Computed values

When W2Mo2S3Se5 in P3m1 is calculated with SCAN (remark: doubtful: it includes the strain energy of another functional's geometry), the E_f is -0.70 eV per atom.
We ran DFT (PBE) on BeCd2S2Se in #156 and found that its E_f is -0.60 eV per atom.
We ran rev-vdW-DF2 on Na2TeO3 in Pma2 and found that its E_f is -1.57 eV per atom. When Na2TeO3 (P21/c) is measured, the formation enthalpy is -1003 kJ/mol, or -1.733 eV/atom.
We ran DFT (PBEsol) on HfZr2N3 in P-3m1 and found that its E_f is -1.98 eV per atom.
When ordered Sn0.25Ge0.75 in #115 is calculated with DFT-LDA, the E_f is 0.04 eV per atom.
We ran DFT (PBEsol) on NbIr in P4/mmm (remark: doubtful: it includes the strain energy of another functional's geometry) and found that its E_f is -0.53 eV per atom.
We ran DFT (PBE) on ordered Cu3Sn0.5Si0.5 in #25 (remark: doubtful: it includes the strain energy of another functional's geometry) and found that its E_f is 0.01 eV per atom.
When intermetallic MnRuIrSn7 in #42 is calculated with DFT (PBE), the E_f is -0.11 eV per atom.